First-principles data

* Ru3MoZr2Si3 (Amm2): PBEsol volume per atom 15.0 Å³/atom
* Ni2CoSi6 (Immm), at p = 5 GPa: MACE-MPA-0 (machine-learned potential) volume per atom 12.9 Å³/atom